We ran LAK ΔSCF on r2SCAN geometries on a Ta atom (bonded to 5 N at 2.06 to 2.55 Å and 1 Hf at 3.30 Å; in the electrode's outer plane) in a stack of m-phase HfO₂(001) contacted on both sides by TaN(001) (remark: atoms' shifts narrowly missed their lab check; one small model of the interface; the stack has a lower, rebuilt form) and found that its Ta 4f BE shift vs. TaF₅(g) (solid from EF, gas from E_vac) is -11.70 eV and its Ta 4f binding energy shift relative to the average peak position in the electrode interior is 0.17 eV.